Relaxed structures from a DFT study of a Si vacancy near the interface of pseudomorphic Ge on Si(001)

They can include metastable forms and reference structures, such as a clean host or a free molecule. Learned potentials proposed many of the starting structures, and made any amorphous part.

A periodic cell (Ge240Si239, charge -2), relaxed in HSE06:
479
Lattice="12.174 12.174 0 -12.174 12.174 0 0 0 33.8162" pbc="T T T"
Ge -0.622 1.823 0.687
Ge 3.024 3.036 0.681
Ge -1.837 5.476 0.689
Ge 1.812 6.691 0.688
Ge -6.711 7.911 0.69
Ge 5.453 7.891 0.672
Ge -3.077 9.134 0.672
Ge 9.114 9.121 0.685
Ge 0.588 10.346 0.688
Ge -7.936 11.561 0.681
Ge 4.246 11.56 0.692
Ge -4.294 12.777 0.671
Ge 7.902 12.778 0.691
Ge -0.63 13.994 0.688
Ge 3.027 15.213 0.695
Ge -5.508 16.419 0.673
Ge 6.682 16.433 0.697
Ge -1.846 17.642 0.689
Ge 1.811 18.867 0.689
Ge 0.593 22.517 0.685
Ge 6.071 6.074 2.147
Ge -2.454 7.309 2.144
Ge 4.854 9.723 2.145
Ge -3.673 10.958 2.147
Ge -4.889 14.601 2.147
Ge -1.227 3.649 2.156
Ge 2.424 4.863 2.152
Ge 1.205 8.52 2.153
Ge -7.319 9.74 2.153
Ge 8.509 10.949 2.154
Ge -0.014 12.172 2.157
Ge 12.162 12.171 2.154
Ge -8.536 13.388 2.152
Ge 3.641 13.387 2.16
Ge 7.295 14.605 2.159
Ge -1.232 15.82 2.158
Ge 2.423 17.043 2.159
Ge 6.076 18.262 2.159
Ge -2.448 19.472 2.155
Ge 1.205 20.695 2.156
Ge 0.599 4.259 3.618
Ge 4.249 5.473 3.616
Ge -4.269 6.695 3.619
Ge -0.625 7.914 3.611
Ge 3.031 9.127 3.617
Ge -5.492 10.347 3.617
Ge 6.681 10.337 3.612
Ge -1.844 11.563 3.614
Ge 10.337 11.561 3.616
Ge -10.36 12.78 3.617
Ge 1.814 12.78 3.62
Ge -6.71 13.996 3.617
Ge 5.469 13.997 3.621
Ge -3.061 15.211 3.614
Ge 9.122 15.215 3.62
Ge 0.596 16.432 3.619
Ge 4.25 17.652 3.621
Ge -4.276 18.861 3.612
Ge -0.62 20.083 3.618
Ge 3.032 21.303 3.619
Ge 1.211 2.434 5.083
Ge -3.657 4.869 5.083
Ge -0.009 6.089 5.078
Ge 3.645 7.302 5.08
Ge -4.876 8.522 5.082
Ge 7.296 8.516 5.079
Ge -1.227 9.739 5.08
Ge -9.746 10.957 5.083
Ge 2.428 10.955 5.083
Ge -6.095 12.173 5.083
Ge 6.079 12.167 5.079
Ge -2.445 13.389 5.082
Ge 9.733 13.388 5.082
Ge 1.21 14.608 5.084
Ge -7.311 15.824 5.082
Ge 4.864 15.825 5.084
Ge -3.661 17.039 5.08
Ge -0.007 18.26 5.084
Ge 3.645 19.479 5.085
Ge -1.224 21.911 5.082
Ge -0.614 1.825 6.547
Ge 3.038 3.043 6.548
Ge -1.83 5.478 6.547
Ge 1.819 6.696 6.545
Ge -6.7 7.914 6.549
Ge 5.472 7.911 6.546
Ge -3.049 9.13 6.548
Ge 9.124 9.127 6.545
Ge 0.602 10.347 6.546
Ge -7.919 11.565 6.549
Ge 4.256 11.564 6.548
Ge -4.268 12.782 6.549
Ge 7.907 12.778 6.544
Ge -0.616 13.999 6.547
Ge 3.039 15.217 6.548
Ge -5.484 16.433 6.548
Ge 6.692 16.435 6.548
Ge -1.833 17.65 6.546
Ge 1.82 18.869 6.549
Ge 0.603 22.521 6.548
Ge 0 0 8.012
Ge -1.217 3.653 8.012
Ge 2.434 4.872 8.011
Ge -6.088 6.088 8.013
Ge 6.086 6.087 8.012
Ge -2.436 7.305 8.012
Ge 1.216 8.523 8.012
Ge -7.305 9.741 8.015
Ge 4.869 9.739 8.012
Ge -3.653 10.957 8.014
Ge 8.521 10.955 8.011
Ge -0.001 12.175 8.012
Ge -8.522 13.393 8.014
Ge 3.652 13.392 8.013
Ge -4.87 14.61 8.014
Ge 7.304 14.607 8.01
Ge -1.218 15.827 8.013
Ge 2.434 17.044 8.014
Ge -2.435 19.478 8.013
Ge 1.216 20.697 8.014
Ge -3.043 3.043 9.476
Ge 0.61 4.262 9.477
Ge 4.261 5.481 9.478
Ge -4.26 6.697 9.478
Ge -0.608 7.914 9.477
Ge -9.13 9.132 9.479
Ge 3.045 9.132 9.478
Ge 6.696 10.348 9.477
Ge -5.477 10.351 9.481
Ge -1.826 11.567 9.478
Ge 10.348 11.565 9.476
Ge -10.347 12.784 9.478
Ge 1.827 12.784 9.478
Ge -6.695 14.003 9.48
Ge 5.48 14.001 9.477
Ge -3.043 15.22 9.479
Ge 0.61 16.435 9.479
Ge 4.262 17.653 9.479
Ge -4.26 18.871 9.478
Ge -0.608 20.087 9.479
Ge 1.223 2.438 10.943
Ge -3.648 4.871 10.942
Ge 0.006 6.089 10.942
Ge 3.659 7.309 10.944
Ge -4.865 8.523 10.943
Ge 7.31 8.525 10.943
Ge -1.212 9.741 10.942
Ge -9.734 10.96 10.944
Ge 2.442 10.959 10.944
Ge -6.081 12.18 10.946
Ge 6.094 12.177 10.942
Ge -2.429 13.395 10.943
Ge 9.745 13.393 10.941
Ge 1.224 14.611 10.945
Ge -7.298 15.832 10.945
Ge 4.875 15.828 10.943
Ge -3.646 17.047 10.944
Ge 0.007 18.262 10.945
Ge 3.656 19.48 10.943
Ge -1.212 21.916 10.942
Ge -0.602 1.828 12.407
Ge -1.819 5.479 12.406
Ge 1.834 6.699 12.407
Ge -6.691 7.915 12.408
Ge 5.487 7.919 12.411
Ge -3.038 9.133 12.407
Ge 0.616 10.35 12.406
Ge -7.907 11.57 12.409
Ge 4.271 11.569 12.409
Ge -4.253 12.792 12.412
Ge 7.921 12.785 12.407
Ge -0.602 14.004 12.408
Ge -9.124 15.221 12.409
Ge 3.053 15.219 12.411
Ge -5.47 16.443 12.411
Ge 6.702 16.436 12.409
Ge -1.819 17.657 12.41
Ge 1.835 18.87 12.413
Ge -3.037 21.309 12.409
Ge 0.615 22.525 12.408
Ge -1.206 3.655 13.872
Ge 2.446 4.875 13.873
Ge -6.079 6.089 13.872
Ge -2.424 7.307 13.869
Ge 1.23 8.526 13.871
Ge -7.296 9.743 13.871
Ge 4.887 9.748 13.877
Ge -3.643 10.961 13.87
Ge 8.536 10.963 13.874
Ge -12.162 12.178 13.873
Ge 0.012 12.178 13.87
Ge -8.51 13.398 13.874
Ge 3.67 13.395 13.877
Ge -4.855 14.621 13.879
Ge 7.318 14.612 13.873
Ge -1.205 15.831 13.873
Ge 2.451 17.045 13.88
Ge -6.072 18.271 13.878
Ge -2.423 19.485 13.874
Ge 1.227 20.699 13.872
Ge -3.029 3.044 15.337
Ge 0.621 4.264 15.335
Ge 4.274 5.486 15.336
Ge -4.25 6.697 15.331
Ge -0.596 7.915 15.332
Ge -9.121 9.135 15.335
Ge 3.058 9.138 15.333
Ge -5.469 10.354 15.332
Ge 6.715 10.357 15.343
Ge -1.815 11.571 15.331
Ge 10.362 11.57 15.338
Ge -10.335 12.788 15.337
Ge 1.84 12.787 15.334
Ge -6.683 14.009 15.337
Ge 5.499 14 15.343
Ge -3.028 15.236 15.345
Ge 0.621 16.439 15.338
Ge 4.28 17.649 15.347
Ge -4.245 18.884 15.344
Ge -0.597 20.095 15.339
Ge 1.234 2.441 16.805
Ge -3.637 4.873 16.8
Ge 0.015 6.091 16.802
Ge 3.672 7.316 16.801
Ge -4.856 8.525 16.794
Ge 7.334 8.539 16.817
Ge -1.201 9.745 16.796
Ge -9.726 10.961 16.804
Ge 2.456 10.964 16.803
Ge -6.076 12.18 16.8
Ge 6.12 12.182 16.819
Ge -2.419 13.398 16.798
Ge 9.762 13.397 16.809
Ge 1.238 14.613 16.803
Ge -7.287 15.837 16.805
Ge 4.903 15.824 16.819
Ge -3.627 17.068 16.819
Ge 0.014 18.267 16.803
Ge 3.664 19.482 16.802
Ge -1.198 21.922 16.809
Si -0.587 1.829 18.218
Si -1.813 5.479 18.207
Si 1.845 6.705 18.202
Si -6.68 7.915 18.2
Si 5.501 7.927 18.209
Si -3.028 9.135 18.199
Si 0.625 10.357 18.203
Si -7.9 11.572 18.208
Si 4.284 11.571 18.212
Si -4.246 12.79 18.203
Si 7.951 12.785 18.234
Si -0.593 14.009 18.204
Si -9.113 15.225 18.211
Si 3.067 15.218 18.212
Si 6.737 16.422 18.233
Si -5.459 16.452 18.212
Si -1.802 17.687 18.234
Si 1.837 18.875 18.209
Si -3.013 21.325 18.234
Si 0.626 22.532 18.218
Si -1.199 3.659 19.566
Si 2.453 4.883 19.558
Si -6.071 6.087 19.555
Si -2.422 7.31 19.554
Si 1.235 8.532 19.556
Si -7.29 9.738 19.553
Si 4.899 9.751 19.569
Si -3.638 10.96 19.552
Si 8.578 10.976 19.606
Si -12.147 12.183 19.58
Si 0.018 12.183 19.559
Si -8.515 13.395 19.565
Si 3.685 13.396 19.57
Si -4.857 14.617 19.555
Si 7.372 14.603 19.609
Si -1.204 15.836 19.557
Si 2.45 17.046 19.557
Si -6.059 18.283 19.567
Si -2.386 19.523 19.61
Si 1.233 20.7 19.566
Si 0.627 4.27 20.911
Si 4.283 5.492 20.913
Si -4.247 6.696 20.912
Si -0.594 7.921 20.911
Si -9.116 9.134 20.911
Si 3.064 9.139 20.916
Si -5.465 10.351 20.908
Si 6.731 10.359 20.931
Si -1.815 11.574 20.912
Si -10.328 12.79 20.944
Si 1.848 12.79 20.918
Si -6.682 14.007 20.911
Si 5.52 13.997 20.934
Si -3.032 15.228 20.913
Si 0.62 16.444 20.913
Si 4.278 17.652 20.915
Si -4.232 18.895 20.933
Si -2.958 3.012 20.994
Si 10.408 11.585 20.988
Si -0.563 20.163 20.995
Si 1.219 2.459 22.283
Si -3.633 4.872 22.27
Si 0.013 6.096 22.265
Si 3.676 7.316 22.276
Si -4.864 8.522 22.266
Si 7.361 8.553 22.302
Si -1.206 9.747 22.268
Si -9.726 10.939 22.283
Si 2.464 10.965 22.276
Si -6.079 12.174 22.262
Si 6.153 12.183 22.301
Si -2.431 13.399 22.269
Si 1.227 14.616 22.271
Si -7.295 15.836 22.265
Si 4.888 15.827 22.274
Si -3.64 17.052 22.276
Si 0.013 18.269 22.273
Si 3.66 19.476 22.265
Si 9.913 13.393 22.418
Si -1.08 22.016 22.419
Si -1.817 5.488 23.623
Si 1.843 6.694 23.625
Si -6.695 7.92 23.625
Si 5.512 7.928 23.629
Si -3.04 9.139 23.621
Si 0.625 10.353 23.622
Si -7.912 11.591 23.608
Si 4.301 11.57 23.631
Si -4.266 12.79 23.616
Si -0.605 14.006 23.622
Si -9.113 15.201 23.608
Si 3.055 15.216 23.626
Si -5.476 16.436 23.619
Si 6.715 16.434 23.63
Si -1.817 17.664 23.629
Si 1.833 18.867 23.625
Si 8.002 12.784 23.661
Si -2.974 21.355 23.66
Si -0.378 1.745 23.862
Si 0.742 22.726 23.863
Si -1.196 3.661 24.96
Si 2.42 4.848 24.968
Si -6.088 6.088 24.976
Si 6.086 6.086 24.979
Si -2.43 7.313 24.974
Si 1.239 8.527 24.976
Si -7.335 9.747 24.968
Si 4.936 9.759 24.993
Si -3.667 10.961 24.973
Si -0.001 12.176 24.976
Si -8.835 13.288 24.956
Si 3.665 13.39 24.981
Si -4.971 14.579 24.975
Si 7.332 14.61 24.989
Si -1.251 15.819 24.98
Si 2.427 17.037 24.978
Si -2.418 19.492 24.99
Si 1.235 20.701 24.962
Si 8.716 11.021 25.053
Si -11.262 12.479 25.653
Si -3.012 3.037 26.339
Si 0.591 4.257 26.345
Si 4.244 5.467 26.317
Si -4.26 6.697 26.331
Si -0.601 7.922 26.329
Si 3.077 9.139 26.327
Si -5.506 10.348 26.318
Si 6.797 10.379 26.332
Si -1.838 11.568 26.325
Si 1.828 12.782 26.33
Si -6.889 13.938 26.254
Si 5.493 13.998 26.334
Si -3.11 15.2 26.314
Si 0.587 16.431 26.331
Si 4.256 17.646 26.333
Si -4.26 18.873 26.328
Si -0.594 20.11 26.338
Si 3.023 21.297 26.347
Si 10.662 11.67 26.351
Si 1.084 2.232 27.444
Si -9.97 11.04 27.445
Si -6.176 12.175 27.646
Si -7.374 15.777 27.646
Si -3.652 4.864 27.681
Si -0.007 6.092 27.682
Si 3.644 7.295 27.678
Si -4.889 8.524 27.677
Si 7.302 8.522 27.688
Si -1.229 9.742 27.681
Si 2.432 10.952 27.685
Si 6.092 12.168 27.69
Si -2.475 13.388 27.676
Si 9.739 13.368 27.699
Si 1.201 14.605 27.684
Si 4.866 15.82 27.686
Si -3.686 17.03 27.677
Si -0.017 18.264 27.682
Si 3.643 19.471 27.684
Si -1.235 21.932 27.699
Si 2.905 2.942 28.888
Si -8.087 11.566 28.888
Si -0.622 1.846 29.025
Si -1.833 5.482 29.041
Si 1.813 6.689 29.034
Si -6.715 7.912 29.037
Si 5.467 7.907 29.03
Si -3.062 9.131 29.032
Si 9.121 9.123 29.042
Si 0.599 10.342 29.036
Si 4.257 11.559 29.037
Si -4.327 12.775 29.005
Si 7.905 12.784 29.044
Si -0.638 13.993 29.031
Si 3.032 15.212 29.039
Si -5.534 16.406 29.005
Si 6.69 16.436 29.04
Si -1.85 17.642 29.031
Si 1.813 18.862 29.041
Si 0.608 22.499 29.024
Si 2.389 4.796 30.312
Si -7.39 9.773 30.312
Si -8.582 13.373 30.319
Si -1.231 3.651 30.396
Si 6.058 6.064 30.373
Si -2.452 7.307 30.392
Si 1.206 8.514 30.393
Si 4.858 9.73 30.393
Si -3.694 10.961 30.373
Si 8.508 10.951 30.395
Si -0.021 12.169 30.389
Si 12.154 12.168 30.363
Si 3.641 13.384 30.395
Si -4.904 14.599 30.376
Si 7.291 14.607 30.399
Si -1.239 15.82 30.39
Si 2.421 17.037 30.396
Si 6.073 18.262 30.395
Si -2.457 19.466 30.394
Si 1.199 20.689 30.396
Si 0.594 4.258 31.741
Si 4.212 5.436 31.696
Si -0.624 7.912 31.75
Si 3.03 9.123 31.75
Si -5.546 10.355 31.698
Si -1.859 11.562 31.736
Si 10.341 11.564 31.741
Si -10.375 12.775 31.727
Si 1.808 12.776 31.748
Si -6.752 13.983 31.7
Si -3.073 15.208 31.738
Si -4.288 18.85 31.74
Si -0.627 20.075 31.749
Si 3.025 21.299 31.741
Si -4.277 6.697 31.752
Si 6.683 10.341 31.752
Si 5.464 13.998 31.755
Si 9.116 15.22 31.754
Si 0.591 16.427 31.75
Si 4.248 17.648 31.753
Si 1.2 2.426 33.089
Si -3.668 4.87 33.106
Si -0.011 6.083 33.098
Si 3.628 7.271 33.072
Si -4.911 8.536 33.074
Si 7.285 8.506 33.095
Si -1.241 9.741 33.095
Si 2.419 10.95 33.102
Si -9.761 10.955 33.089
Si -6.125 12.173 33.073
Si 6.072 12.168 33.104
Si -2.458 13.387 33.095
Si 9.726 13.387 33.099
Si 1.201 14.602 33.103
Si -7.335 15.807 33.072
Si 4.854 15.823 33.108
Si -3.675 17.031 33.098
Si -0.018 18.253 33.104
Si 3.639 19.479 33.1
Si -1.235 21.908 33.096
